First-principles data

| crystal | symmetry | case | theory | remark | result |
|---|---|---|---|---|---|
| Y7Ni2TeSe | Imm2 | - | DFT (LDA) | - | D(E) averaged from about 0.4 eV below to about 0.4 eV above EF 0.942 states/eV per atom |
| La2MnO4 | Cmce | on the lattice of La2CuO4 | DFT (LDA) | - | D(E) averaged from about 0.4 eV below to about 0.4 eV above EF 0.287 states/eV per atom; degree of spin polarisation around EF -48.22 %; largest atomic spin magnetic moment 3.575 μB |
| Nb16CuPt | Cmmm | +1.6% biaxial strain in the (010) plane | DFT-PBEsol | - | D(E) averaged from about 0.4 eV below to about 0.4 eV above EF 0.971 states/eV per atom; energy relative to the unstrained structure 5.988 meV/atom; average in-plane stress (tensile positive) 3.319 GPa |
| Ti5Co6Cu | Immm | +3% uniaxial strain along [001] | vdW-DF-C09 | - | D(E) averaged from about 0.4 eV below to about 0.4 eV above EF 0.942 states/eV per atom |
| Y3Sc3P2As3Sb | Cm | - | DFT-r2SCAN | - | D(E) averaged from about 0.4 eV below to about 0.4 eV above EF 0.119 states/eV per atom |
| Ta4FeP | P4/mcc | +1.2% biaxial strain in the (001) plane | SOGGA | - | D(E) averaged from about 0.4 eV below to about 0.4 eV above EF 0.855 states/eV per atom |
| WPO4F | C2/c | +2% biaxial strain in the (001) plane | DFT-PBEsol | - | D(E) averaged from about 0.4 eV below to about 0.4 eV above EF 0.706 states/eV per atom; energy relative to the unstrained structure 3.711 meV/atom; average in-plane stress (tensile positive) 2.499 GPa |
| In6AlN3As4 | R3m | - | DFT-HSE06 | - | D(E) averaged from about 0.4 eV below to about 0.4 eV above EF 0.258 states/eV per atom |
| WMoC | Pca21 | -1.6% uniaxial strain along [001] | vdW-DF2 | - | D(E) averaged from about 0.4 eV below to about 0.4 eV above EF 0.552 states/eV per atom |
| Ag4Ga4SeSTe6 | Pm | on the lattice of In4Ga4SeSTe6 | DFT-PBEsol | - | D(E) averaged from about 0.4 eV below to about 0.4 eV above EF 0.318 states/eV per atom |
| VSn2S4Se2 | Cm | spins ferromagnetic | GAM | - | D(E) averaged from about 0.4 eV below to about 0.4 eV above EF 0.421 states/eV per atom; degree of spin polarisation around EF 68.14 %; largest atomic spin magnetic moment 1.502 μB |
| UCo4B | P6/mmm | - | PBEsol+SOC | doubtful | D(E) averaged from about 0.4 eV below to about 0.4 eV above EF 1.306 states/eV per atom; largest atomic spin magnetic moment 1.019 μB; largest single-atom μ_orb (magnitude) 0.567 μB |
| AuAgSn4 | Imma | - | DFT-PBEsol | doubtful: it relaxed to a cell whose proportions differ from the given one's by over 8% | D(E) averaged from about 0.4 eV below to about 0.4 eV above EF 0.466 states/eV per atom; energy difference ΔE with respect to the P4/mmm ordered configuration -0.104 meV/atom |
| monoclinic Cr5Te8 | C2/m | - | DFT-r2SCAN | - | D(E) averaged from about 0.4 eV below to about 0.4 eV above EF 0.334 states/eV per atom; degree of spin polarisation around EF 51.36 %; largest atomic spin magnetic moment 3.416 μB |
| NbW3S5Te3 | P3m1 | - | rev-vdW-DF2 | - | D(E) averaged from about 0.4 eV below to about 0.4 eV above EF 0.310 states/eV per atom |
| MgZrRuRh | F-43m | - | BEEF-vdW | - | D(E) averaged from about 0.4 eV below to about 0.4 eV above EF 0.550 states/eV per atom |
| Au2Cu2O3 | I41/amd | - | DFT-r2SCAN | doubtful | D(E) averaged from about 0.4 eV below to about 0.4 eV above EF 0.213 states/eV per atom; largest atomic spin magnetic moment 0.603 μB |
| CePd2Al3In5 | Cm | -1.5% biaxial strain in the (100) plane | DFT-r2SCAN | - | D(E) averaged from about 0.4 eV below to about 0.4 eV above EF 0.377 states/eV per atom; degree of spin polarisation around EF 30.51 %; largest atomic spin magnetic moment 0.992 μB |
| Ta8Nb2Ni | C2/m | - | DFT (LDA) | - | D(E) averaged from about 0.4 eV below to about 0.4 eV above EF 1.081 states/eV per atom |
| C2H6Cu | P21/c | - | optB86b-vdW | - | D(E) averaged from about 0.4 eV below to about 0.4 eV above EF 0.088 states/eV per atom |
| WHfS2Te2 | P-3m1 | at 3 GPa | mBEEF | - | D(E) averaged from about 0.4 eV below to about 0.4 eV above EF 0.428 states/eV per atom |
| La8Sb2Te4SeS | C2/m | - | optB88-vdW | - | D(E) averaged from about 0.4 eV below to about 0.4 eV above EF 0.472 states/eV per atom |
| AuBF5 | P4/n | - | DFT (LDA) | doubtful: differences from other cells or methods may come from unequal k-meshes, smearings or other settings | D(E) averaged from about 0.4 eV below to about 0.4 eV above EF 0.201 states/eV per atom |
| Cu2PtNiAl4 | Pmmm | - | DFT-HSE06 | - | D(E) averaged from about 0.4 eV below to about 0.4 eV above EF 0.190 states/eV per atom |